First-principles data

r²SCAN+D3(BJ) gives a two-dimensional structure of ordered W0.5Mo0.5Se2 (C2/m, monoclinic) (layer count 3) a cleavage energy of 0.5 J/m².
LDA predicts that a two-dimensional structure of GeH (P-3m1, trigonal) (number of layers: 1) has a cleavage energy of 0.2 J/m².
MACE-MPA-0+D3(BJ) (machine-learned potential) predicts that a two-dimensional structure of kawazulite (Bi2SeTe2) (number of layers: 1) has a cleavage energy of 0.4 J/m².
PBE+D3(BJ) predicts that a sheet of WSTe (P63mc) (5 layers) has a cleavage energy of 0.9 J/m².
PET-OMat-S+D3(BJ) (machine-learned potential) predicts that a two-dimensional structure of BiSbSeTe2 (R3m, rhombohedral) (number of layers: 1) has a cleavage energy of 0.4 J/m².
rev-vdW-DF2 predicts that a sheet of rhombohedral graphite (C) (R-3m) (5 layers) (remark: doubtful) has a cleavage energy of 0.4 J/m².
PBE+D3(BJ) gives a two-dimensional structure of Br6GdY (C2, monoclinic) (number of layers: 1) a cleavage energy of 0.2 J/m².
PBE+D3(BJ) predicts that a two-dimensional structure of As2Se3 (C2/m, monoclinic) (layer count 2) has a cleavage energy of 0.5 J/m².
PBE+D3(BJ) predicts that a sheet of Sb2AsClBr2 (Pmn21) (2 layers) (remark: doubtful: the cells may differ in a second way, such as a distortion that only some of them made, so their differences needn't come from the stated change) has a cleavage energy of -0.4 J/m².
PBE+D3(BJ) predicts that a sheet of 1T-PtSe2 (P-3m1) (4 layers) has a cleavage energy of 0.7 J/m².
rev-vdW-DF2 predicts that a two-dimensional structure of ordered GeSe0.5Te0.5 (P21/m, monoclinic) (layer count 2) (remark: doubtful: the cells may differ in a second way, such as a distortion that only some of them made, so their differences needn't come from the stated change) has a cleavage energy of 0.5 J/m².
PET-OMat-S+D3(BJ) (machine-learned potential) gives a two-dimensional structure of ordered InSbS1.5Te1.5 (Cm, monoclinic) (number of layers: 1) a cleavage energy of 0.3 J/m².